Simulation summary

1. Al$_{2}$Cd$_{2}$Se$_{5}$ (P-3m1): LDA formation energy -0.65 eV per atom
2. ordered Hf$_{0.5}$Zr$_{1.5}$Hg (P4mm): PBEsol formation energy -0.22 eV per atom